{"formula": "Ba2ZnSe3", "sg": "Pnma", "xc": "r2SCAN+rVV10", "bulk modulus B0 [GPa]": 42}
{"formula": "Cs₃CaCu₄(SO₄)₈", "sg": "P1", "xc": "r2SCAN+U", "bulk modulus B0 [GPa]": 32}
{"formula": "CrB-type ThCo", "xc": "r2SCAN", "bulk modulus B0 [GPa]": 104}
{"formula": "ScIr₇", "sg": "Fm3̄m", "xc": "r2SCAN", "bulk modulus B0 [GPa]": 323}
{"formula": "MoPd4", "sg": "R-3m", "xc": "r2SCAN", "bulk modulus B0 [GPa]": 202}
{"formula": "CoTe2O5", "sg": "Pbcn", "xc": "r2SCAN+U", "bulk modulus B0 [GPa]": 69}
{"formula": "HoRh₆GeSi₃", "sg": "P6̄m2", "xc": "r2SCAN", "bulk modulus B0 [GPa]": 215}
{"formula": "LiSbO₃ (lithium metaantimonate)", "sg": "R3̄", "xc": "r2SCAN", "bulk modulus B0 [GPa]": 81}
{"formula": "La2Ni2Ag", "sg": "Cmmm", "xc": "r2SCAN+rVV10", "bulk modulus B0 [GPa]": 69}
{"formula": "Sr₂Zn₅Ga₃", "sg": "P4̄m2", "xc": "r2SCAN", "bulk modulus B0 [GPa]": 58}
{"formula": "Ni₆CuAl", "sg": "P4/mmm", "xc": "r2SCAN+rVV10", "bulk modulus B0 [GPa]": 209}
{"formula": "TaMoTe₄", "sg": "Pmn2₁", "xc": "r2SCAN+D4", "bulk modulus B0 [GPa]": 45}